Task: estimate the GGA-PBEsol result for the band of the antisymmetric C-H stretch of CH3 bonded to C (2 modes per cell) at the reacting site after the step O-H* + (O)2Hf(NEtMe)2* → (O)3Hf(NEtMe)* + HNEtMe (earlier: Hf(NEtMe)4 binds at O-H and loses NEtMe as HNEtMe, then the grafted group loses NEtMe as HNEtMe to another O-H) on a-SiO2 surface at a coverage of 4.1 OH/nm² (simulation cell of 1.5 nm²) (remark: not checked against measurements; one small patch, and a learned potential made the glass; the product may have lower forms; rough, from few k-points).
Answer: infrared intensity (per cell, summed over both in-plane directions) 22 km/mol

Q: What does rev-vdW-DF2 give for the band of the Si-O stretch of OH bonded to Si (2 modes per cell) at the reacting site before the step O-H* + O-MoO2Cl* → (O)2MoO2* + HCl (earlier: MoO2Cl2 binds at O-H and loses Cl as HCl) on OH/H-terminated Si(100)-(2×1) (one of each per dimer, all OH on the same side of the dimer row) (simulation cell of 1.2 nm²) (remark: not checked against measurements)?
A: The infrared intensity (per cell, field normal to the surface) is 33 km/mol.